DFT results

[LDA] CuIr2Ta in #71: density of states within about 0.4 eV of the Fermi level = 0.554 states/eV per atom
[PBEsol] Ag3AlGaSr in #194 (remark: doubtful): density of states within about 0.4 eV of the Fermi level = 0.431 states/eV per atom
[r²SCAN] C6Mo2NbTa3 in #156: density of states within about 0.4 eV of the Fermi level = 0.395 states/eV per atom
[r²SCAN] Ti4ZnCoN2 in Amm2: density of states within about 0.4 eV of the Fermi level = 0.590 states/eV per atom, highest zone-centre vibration of the computed cell = 612.4 cm⁻¹
[r²SCAN] Al3Hf2MnTi in #183 (remark: doubtful): density of states within about 0.4 eV of the Fermi level = 0.537 states/eV per atom, spin polarisation near the Fermi level = 31.43 %, highest zone-centre vibration of the computed cell = 475.6 cm⁻¹, largest spin moment on one atom = 3.417 μB, energy of mixing from Hf2Ti2Al3 and Hf2Mn2Al3 in the P6/mmm structure = -12.30 meV/atom
[HSE06] Y2Ag2Sn in P2/m: density of states within about 0.4 eV of the Fermi level = 0.544 states/eV per atom
[LDA] FeIr4 in #87 (remark: not the ground state): density of states within about 0.4 eV of the Fermi level = 1.118 states/eV per atom, spin polarisation near the Fermi level = 1.02 %, largest spin moment on one atom = 2.190 μB
[r²SCAN] PbSiGe4 in Cc: density of states within about 0.4 eV of the Fermi level = 0.041 states/eV per atom, highest zone-centre vibration of the computed cell = 377.8 cm⁻¹, energy of mixing from PbGe2 and SiGe2 in the Imm2 structure = 20.11 meV/atom
[r²SCAN] Ge4Ti4V3Zr in #121: density of states within about 0.4 eV of the Fermi level = 0.679 states/eV per atom, shear modulus (Hill average) = 52.03 GPa, Young's modulus (Hill average) = 139.5 GPa, highest zone-centre vibration of the computed cell = 352.5 cm⁻¹, Poisson's ratio (Hill average) = 0.341, longitudinal speed of sound in a polycrystal = 5.831 km/s
[PBEsol] Al2Cu3Ni2 in #12: density of states within about 0.4 eV of the Fermi level = 0.417 states/eV per atom, shear modulus (Hill average) = 62.49 GPa, Young's modulus (Hill average) = 166.7 GPa, highest zone-centre vibration of the computed cell = 377.1 cm⁻¹, Poisson's ratio (Hill average) = 0.334, longitudinal speed of sound in a polycrystal = 5.827 km/s
[r²SCAN] Ba2In3Si in #38: density of states within about 0.4 eV of the Fermi level = 0.556 states/eV per atom, highest zone-centre vibration of the computed cell = 241.6 cm⁻¹
[LDA] Mo8CuAg in P-1: density of states within about 0.4 eV of the Fermi level = 0.895 states/eV per atom
[HSE06] Ca6Ni3Pd2Rh in Immm: density of states within about 0.4 eV of the Fermi level = 0.371 states/eV per atom, highest zone-centre vibration of the computed cell = 230.9 cm⁻¹, energy of mixing from Ca2NiPd and Ca2NiRh in the Fm-3m structure = 4.242 meV/atom
[OFR2] BaAg3Ga in I4mm: density of states within about 0.4 eV of the Fermi level = 0.475 states/eV per atom
[LDA] SiY in #11: density of states within about 0.4 eV of the Fermi level = 0.569 states/eV per atom
[HSE06] CrCu3Se3Te in #160: density of states within about 0.4 eV of the Fermi level = 0.340 states/eV per atom, spin polarisation near the Fermi level = 54.19 %, largest spin moment on one atom = 2.601 μB, energy of mixing from CrCu3Se4 and CrCu3Te4 in the P-43m structure = 0.878 meV/atom